Calculations on the band of the C-H stretch of CH bonded to two C and Hf (5 modes per cell) at the reacting site before the step O-Hf(C5H5)(OH)2* + H2O → O-Hf(OH)3* + CpH (earlier: HfCp(NMe2)3 binds at O-H and loses NMe2 as HNMe2, then H2O replaces the grafted group's NMe2 with OH, releasing HNMe2 (twice)) on OH-terminated α-cristobalite SiO₂(101) with 4.9 single Si-OH groups per nm² (cell area 1.6 nm²) with GGA-PBEsol (remark: such values missed their lab check in r2SCAN+rVV10) yield an intensity-weighted band center in the harmonic approximation of 3147 cm⁻¹.